DFT results

## orthorhombic Sc<sub>7</sub>BiP<sub>5</sub> (No. 63)
DFT (r2SCAN) results
closest Sc–P contact distance: 2.55 angstrom
closest Sc–Bi contact distance: 2.97 angstrom